Simulation summary

At the r2SCAN on r2SCAN+rVV10 geometries level, a Hf atom (in Cl3Hf; bonded to 3 Cl, and to 3 O of the surface) of reacted HfCl4 (split into Cl3Hf (on In and O) and Cl (on In)) on hydroxylated bixbyite In2O3(111), with 3.4 bridging OH per nm² (coverage 0.56 per nm²) (remark: other products may be lower) shows a ground-state Bader charge of Hf of 2.51 e, a QTAIM charge of Hf in the presence of the core hole, including the hole's charge of 2.56 e and an extra electrons in the adsorbate's Bader volumes with the core hole relative to the ground state (overestimate of charge transfer) of 0.49. According to r2SCAN with semicore states, an O atom (bonded to 1 In and 3 Zn at 1.96 to 2.22 Å) in amorphous multicomponent oxide with In, Ga and Zn cations in a mole ratio of 5:1:6 (pristine structure from quench run 7) (remark: such values missed their lab check; a learned potential made the glass) has a ¹⁷O C_Q of 2.08 MHz. According to RPBE-D3//r2SCAN+rVV10, SiCl₂/m-ZrO₂(1̄11) (clean surface) (undissociated, 0.75 molecules/nm²) (remark: not checked against measurements) has an adsorption energy E_ads (negative = exothermic) of -2.44 eV. According to LAK on r2SCAN geometries, a Ga atom (bonded to 4 O; to 5 O without the defect; 3.85 Å from the defect) at an O vacancy holding one H (charge -1; as H on metal; the missing O was bonded to 3 Ga; nearest metals Ga at 2.0 Å, Ga at 2.2 Å, Ga at 2.2 Å, Ga at 3.4 Å and In at 3.5 Å) in amorphous In-Ga mixed oxide with a molar In-to-Ga ratio of 1:5 (remark: such values missed their lab check; a learned potential made the glass; it may ionize in a larger cell; metals trap two of the electrons, and in HSE06 such forms are almost never as stable as charge +1) has a ⁷¹Ga quadrupolar coupling constant C_Q of 29.9 MHz. At the DFT (LDA) level, sulfur-alloyed rutile TiO₂ containing 1 S in place of O per 16 formula units (stress-free, space group Fmm2, the ideal rutile cell's axes a ≤ b, single domain at 0 K and fixed strain) (remark: the same calculation in r2SCAN+rVV10 missed its lab check; the rutile cell can't hold a distortion that may lower it; a very soft mode makes the permittivity uncertain along one axis; the cell is polar, so this may be a frozen ferroelectric's response; undoped rutile TiO2 comes out much too soft) shows a mean static relative permittivity of 289, a static κ along the a axis of 212, a static permittivity in the b direction of 212 and a static dielectric constant along c of 444. According to B3LYP-D4/C-PCM, Ge–Si bond oxidation in GeH₃-SiH₃ (SiGe model cluster) by aqueous ClO⁻ (+3 explicit H2O, 1 M etchant, 1-step oxidation) (remark: this method missed its lab check; only the oxidant's O transfer was searched, and its Cl transfer may be much faster; ωB97M-V's barriers for Ge and SiGe are far above those from measured etch rates) has a free energy difference at 25 °C between the two points that fix the ωB97M-V barrier (upper minus lower) of 58.2 kJ mol⁻¹. According to transition-state theory on r2SCAN+rVV10 with PBEsol's prefactor, an isolated Ir atom adsorbed at the B-type ledge of Pt(111) (triangular microfacet geometry) (remark: this method missed its lab check on barriers; functionals disagree on its spin; the slab's magnetism may be an artefact; the prefactor is assumed, and may be tenfold off) has an exchange rate per path for step descent at 25 °C of 2.6e+06 s⁻¹, an exchange rate per path for step descent at 100 °C of 4.1e+07 s⁻¹, an exchange rate per path for step descent at 250 °C of 9.6e+08 s⁻¹ and an exchange rate per path for step descent at 400 °C of 5.5e+09 s⁻¹. At the DFT-r2SCAN level, a Zn atom (bonded to 4 O; 3.41 Å from the defect) at interstitial H (charge -1; as H on metal; nearest metals Ga at 1.6 Å, Ga at 1.7 Å, Ga at 2.8 Å, Ga at 3.0 Å and Ga at 3.1 Å) in amorphous Ga-Zn mixed oxide with a molar Ga-to-Zn ratio of 5:1 (remark: not checked against measurements; a learned potential made the glass; usually not the lowest form at this charge; without the cell's charged background, about 0.2 eV higher per unit of positive charge; with the core hole its sign may differ) shows an initial-state ΔBE(Zn 1s) vs. the Zn mean in the defect-free film of 0.22 eV and a Zn 1s BE shift (initial state only, same atom, defective minus pristine) of -0.28 eV. At the level of a mean-field microkinetic model on rev-vdW-DF2 (worse than guessing on published processes), thermal ALD of Ru on Ru(101̄1) using Ru(dmbd)(CO)₃ and O₃ (doses: 10 Pa for 2 s then 100 Pa for 10 s, with 5 s purges, dmbd: 2,3-dimethylbutadiene) (remark: this model missed its lab check; the precursor already loosens a ligand as it lands; the model has no sink for the precursor's carbon, so any that stays limits growth; saturation is unsure, as dense layers rebuild the surface; rests on which adsorbates are assumed to crowd each other; the precursor may go on decomposing, so the real window may end far lower; the film may be impure) shows a lower limit of the ALD temperature window (scanned from 50 to 400 °C) of 225 °C. At the PBE0-D3(BJ)/SMD//B3LYP-D4 level, aqueous HF plus HCl cleavage of the Si-O bond at Si(OH)₂-O in the strained SiO₂ ring model Si(OH)₂O(SiH₂O)₂ (microsolvated by 3 additional H2O, c(preassociated etchant) = 1 mol/L, associative path) (remark: this method missed its lab check) shows a ΔG of the reactant complex vs. separated reactants (25 °C) of 13.8 kJ mol⁻¹, a ΔG_TS1 referenced to the separate reactants (Si–F bond making and H transfer, T = 25 °C) of 63.0 kJ mol⁻¹, a Gibbs energy change from the separated reactants to the first intermediate (adduct) at 25 °C of 39.1 kJ mol⁻¹, a G(INT2, adduct) − G(separated reactants) at 25 °C of 46.0 kJ mol⁻¹ and a G(product complex) − G(separated reactants) at 25 °C of -13.7 kJ mol⁻¹. At the LAK on r2SCAN geometries level, an O atom (bonded to 1 In, 1 Ga and 1 Zn at 1.82 to 2.11 Å) in amorphous multicomponent oxide with In, Ga and Zn cations in a mole ratio of 1:4:1 (pristine structure from quench run 4) (remark: such values missed their lab check; a learned potential made the glass) shows a ¹⁷O C_Q of 5.78 MHz. At the DFT-PBEsol level, tungsten (#223) (A15-type structure, fully relaxed shear deformation in the (001)[010] system) shows a true shear stress at a shear strain of 42% of 22.2 GPa.